First-principles data

Within DFT (r2SCAN), tetragonal Cl2K2ORb2 in #139 is found to have an electronic band gap at the r2SCAN level without SOC of 1.28 eV.
Within DFT (r2SCAN), trigonal F6GeZn2 in #162 is found to have an electronic band gap at the r2SCAN level without SOC of 3.86 eV.